Calculated properties

1. Nb2O3 [C2/c]: r2SCAN (remark: may be too low, without LO-TO splitting) highest phonon frequency 619 cm-1